Q: What does r²SCAN give for tetragonal BaRhN (P4$_2$/mmc)?
A: The nearest-neighbour bond length d(Rh–N) is 1.90 Å and the nearest-neighbour bond length d(Ba–N) is 2.86 Å.

Task: estimate the r2SCAN+rVV10 result for C20H20N2O6 (P-1).
Answer: effective mass of electrons at an angle of 6° to the normal of the (100) plane 2.2 m₀ and m$_e$* at 5° from b 2.8 m₀

Task: estimate the r²SCAN result for orthorhombic TaNbPd$_2$B$_2$ (Amm2).
Answer: modulus of rigidity 124 GPa, Young's modulus E 319 GPa, ν 0.29, density 11.3 g cm⁻³, bulk modulus of elasticity 248 GPa and universal anisotropy 1.0

Task: estimate the r²SCAN result for Hf3Ge2 (P4/mbm).
Answer: enthalpy of formation -0.76 eV atom⁻¹

Q: What does r²SCAN give for tetragonal Ba$_2$PtAu$_3$In$_4$ (P-4m2)?
A: The interband imaginary permittivity ε″ at 3 eV is 5.6 and the interband imaginary permittivity ε″ at 5 eV is 5.7.

Q: What does r²SCAN give for Ta2Nb3Al (Cmmm)?
A: The stiffness matrix element C$_{11}$ is 226 GPa, the stiffness matrix element C$_{12}$ is 143 GPa, the stiffness matrix element C$_{13}$ is 151 GPa, the stiffness matrix element C$_{22}$ is 246 GPa, the stiffness matrix element C$_{23}$ is 146 GPa and the stiffness matrix element C$_{33}$ is 231 GPa.

Q: What does r²SCAN give for monoclinic Cu$_2$TiF$_8$ (C2/m)?
A: The cell volume per atom is 11.8 Å^3/atom.

Task: estimate the r²SCAN result for monoclinic Ba$_2$Mg$_3$Au$_2$ (C2/m) (remark: metallic, and in good metals electrons carry most of the heat).
Answer: ratio of bulk to shear moduli (K/G) 2.22, longitudinal speed of sound 2.97 km/s, shear-wave speed c$_s$ 1.58 km/s, Debye sound velocity v$_D$ 1.76 km/s, Debye characteristic temperature 171 K and κ$_L$,min 0.36 W/m-K

Q: What does r²SCAN give for orthorhombic ScIrAl$_2$ (Cmcm)?
A: The magnitude of e²qQ/h at the Al site is 7.51 MHz and the max. NQR freq. (Al) is 2.22 MHz.

Task: estimate the r²SCAN result for monoclinic Ca$_2$CuRh$_3$O$_8$ (Cm).
Answer: m$_e$* (DOS) 6.6 m₀, effective conduction band density of states (300 K) 4.2e+20 per cm³, energy separation to the next conduction band of the same spin 0.20 eV, hole effective mass m$_h$* 4.4 m₀, valence band DOS mass 4.7 m₀ and 300 K effective density of valence-band states N$_V$ 2.6e+20 per cm³

Q: What does r2SCAN+rVV10 give for Y4Bi2AsS (P2/m)?
A: The average QTAIM charge of Y is 1.74 e, the average QTAIM charge of Bi is -1.69 e, the average QTAIM charge of As is -1.95 e and the average QTAIM charge of S is -1.61 e.

Task: estimate the r2SCAN+rVV10 result for Ag2HgSnSeS3 (#8).
Answer: CBM effective mass 0.08 m₀

Task: estimate the r²SCAN result for Cu3Ga (Imm2).
Answer: average QTAIM charge of Cu -0.07 e and average QTAIM charge of Ga 0.20 e

Q: What does r²SCAN give for rhombohedral LaAu$_2$Al (R-3m)?
A: The reflectivity (450 nm) is 47 %, the reflectivity (550 nm) is 48 %, the reflectivity (633 nm) is 56 % and the reflectivity (650 nm) is 60 %.

Task: estimate the r²SCAN result for tetragonal Co$_3$Rh$_2$ (I4/mmm).
Answer: cell volume per atom 12.3 Å^3/atom

Q: What does r²SCAN give for CrN (I4/m)?
A: The stiffness matrix element C$_{11}$ is 162 GPa, the stiffness matrix element C$_{12}$ is 70.6 GPa, the stiffness matrix element C$_{13}$ is 54.5 GPa, the stiffness matrix element C$_{33}$ is 120 GPa, the stiffness matrix element C$_{44}$ is 54.0 GPa and the stiffness matrix element C$_{66}$ is 10.3 GPa.

Q: What does r2SCAN+U give for RaFe2(PO4)2 (P-1)?
A: The m$_e$* (DOS) is 15 m₀, the effective conduction band density of states (300 K) is 1.4e+21 per cm³, the energy separation to the next conduction band of the same spin is 0.05 eV, the hole effective mass m$_h$* is 6.3 m₀, the valence band DOS mass is 9.0 m₀ and the 300 K effective density of valence-band states N$_V$ is 6.7e+20 per cm³.

Task: estimate the r2SCAN+rVV10 result for K3PrDy2S6 (C2/m).
Answer: cell volume per atom 26.2 Å^3/atom

Task: estimate the r2SCAN+rVV10 result for rhombohedral CaSn$_2$P$_2$ (R-3m).
Answer: interband imaginary permittivity ε″ at 3 eV 22 and interband imaginary permittivity ε″ at 5 eV 11

Task: estimate the r2SCAN+U+rVV10 result for MnH10As4O16 (#2).
Answer: average QTAIM charge of Mn 1.62 e, average QTAIM charge of H 0.66 e, average QTAIM charge of As 2.85 e and average QTAIM charge of O -1.23 e

Task: estimate the r²SCAN result for tetragonal Mn$_2$Pt$_9$Bi (P4/mmm).
Answer: 3d-projected local density of states at the Fermi level per eV per manganese atom 0.19, 5d-projected local density of states at the Fermi level per eV per platinum atom 0.67, 6s-projected local density of states at the Fermi level per eV per bismuth atom 0.024 and 6p-projected local density of states at the Fermi level per eV per bismuth atom 0.18

Task: estimate the r²SCAN result for monoclinic RbCd$_3$V$_3$O$_{11}$ (P2$_1$/c).
Answer: O 2p PDOS per atom integrated over occupied states 4.9 and oxygen 2p band centre (filled states only, valence band top at zero) -2.01 eV

Task: estimate the r²SCAN result for monoclinic Hf$_2$NiSi$_2$ (C2/m).
Answer: Hf 5d PDOS per atom integrated over occupied states 3.2, DOS-weighted average of E − E$_F$ over occupied Hf 5d states -2.68 eV, Ni 3d PDOS per atom integrated over occupied states 8.9, DOS-weighted average of E − E$_F$ over occupied Ni 3d states -2.66 eV, Si 3p PDOS per atom integrated over occupied states 3.0 and DOS-weighted average of E − E$_F$ over occupied Si 3p states -3.90 eV

Task: estimate the r²SCAN result for tetragonal Y$_5$In$_2$Ge (I4/mcm).
Answer: cell volume per atom 27.7 Å^3/atom